DFT results

| compound | symmetry | theory | result |
|---|---|---|---|
| BaIrSn$_3$ | #107 | r2SCAN meta-GGA | interband ε2 (3 eV) 11; interband ε2 (5 eV) 8.9 |
| LaMg9Pt2 | I41/amd | r2SCAN meta-GGA | interband ε2 (3 eV) 8.1; interband ε2 (5 eV) 3.7 |
| Cs2RbAg2Br7 | I4/mmm | r2SCAN+rVV10 | interband ε2 (3 eV) 0.10; interband ε2 (5 eV) 0.68 |
| LaMg5Ni2 | Immm | r2SCAN meta-GGA | interband ε2 (0.5 eV) 102; interband ε2 (0.75 eV) 59; interband ε2 (1 eV) 31; interband ε2 (1.25 eV) 23; interband ε2 (1.5 eV) 19; interband ε2 (2 eV) 17 |
| Zr$_2$Pd$_3$Au$_3$ | #155 | r2SCAN meta-GGA | interband ε2 (3 eV) 15; interband ε2 (5 eV) 12 |
| La$_2$AsSe | #141 | r2SCAN+rVV10 | interband ε2 (3 eV) 4.8; interband ε2 (5 eV) 7.2 |
| Cr$_3$Pt | #223 | r2SCAN meta-GGA | interband ε2 (0.5 eV) 88; interband ε2 (0.75 eV) 64; interband ε2 (1 eV) 40; interband ε2 (1.25 eV) 26; interband ε2 (1.5 eV) 28; interband ε2 (2 eV) 22 |
| Zr$_2$VIr$_3$ | #194 | r2SCAN meta-GGA | interband ε2 (3 eV) 23; interband ε2 (5 eV) 12 |